Formula; Symmetry; System; Theory; Lowest plasmon excitation energy (polarization-averaged or polarized along the best-conducting direction) [eV]
YB2C2; P4/mbm; wavelength: 633, thickness: 10; r²SCAN, for the best-conducting or the mean polarisation; 1.66
GdFeSi; P4/nmm, no. 129; wavelength: 633, thickness: 10; r²SCAN, for the best-conducting or the mean polarisation; 15.90